Crystal; Space group; Method; net spin moment [μB/atom]
MgZn2Se3; Cc; r2SCAN+rVV10; 0.00
NaOCN; R3m; DFT-r2SCAN; 0.00